With GGA-PBEsol, we obtain for the rubidium cadmium indium bromide RbCdInBr6 (P312, #149) (remark: doubtful) a hole mass (harmonic mean over directions) of 3.711 m_e.
With r²SCAN, we obtain for the mercury lead zinc telluride HgPb2ZnTe4 (C2/m, #12) an energy of formation of -0.29 eV/atom.